Formula, Symmetry, Method, Bulk modulus B0 [GPa]
Mg2CoZnCu2, C2/m, PET-OMat-S (machine-learned potential), 91
Cs2ZrCl4Br2, "C2/m, monoclinic", PBEsol, 12
Fr2AgYBr2Cl4, "I4/mmm, tetragonal", PET-MAD-S 1.6 (machine-learned potential), 25
Y3LuGa3B, "Cm, monoclinic", MACE-MPA-0 (machine-learned potential), 61